Calculated properties

Zn2MnWO6 (P21/c, No. 14) by DFT-PBEsol -> average Zn-site bond length (8 nearest neighbors) 2.382 Å